Calculations on Cd$_2$MgHg$_3$Zn$_2$S$_8$ (C2, #5) with PET-OMAD-S (machine-learned potential) yield a speed of sound (shear waves, polycrystal) of 1.893 km/s and a Debye temperature from elastic constants of 222.6 K.
With SevenNet-0 (machine-learned potential), we obtain for CrMoAg$_6$S$_8$ (Amm2, #38) a speed of sound (shear waves, polycrystal) of 1.508 km/s and a Debye temperature from elastic constants of 178.6 K.
Calculations on Ta$_{14}$MoW (Cmmm, #65) with EAM (force field) yield a speed of sound (shear waves, polycrystal) of 2.104 km/s and a Debye temperature from elastic constants of 269.9 K.
With MACE-MPA-0 (machine-learned potential), we obtain for Hf$_4$Pd$_2$Ag$_5$Au (I4mm, #107) a speed of sound (shear waves, polycrystal) of 1.539 km/s and a Debye temperature from elastic constants of 196.8 K.
With SevenNet-l3i5 (machine-learned potential), we obtain for La$_4$SeS$_3$O$_4$ (Cm, #8) a speed of sound (shear waves, polycrystal) of 2.479 km/s and a Debye temperature from elastic constants of 304.6 K.
Calculations on Li$_6$Ac$_2$As$_3$P (Cm, #8) with r2SCAN meta-GGA yield a speed of sound (shear waves, polycrystal) of 2.770 km/s and a Debye temperature from elastic constants of 334.2 K.
With r2SCAN meta-GGA, we obtain for Ba$_2$As$_5$P (Cm, #8) a speed of sound (shear waves, polycrystal) of 2.091 km/s and a Debye temperature from elastic constants of 228.6 K.
With PET-OMat-S (machine-learned potential), we obtain for Zn$_3$HgSSeTe$_2$ (Fmm2, #42) a speed of sound (shear waves, polycrystal) of 1.942 km/s and a Debye temperature from elastic constants of 214.5 K.